Simulation summary

r2SCAN+D3(BJ) gives CuPt-ordered In2AsSb (R3m) a density of states within about 0.2 eV of the Fermi level of 0.027 states/eV per atom.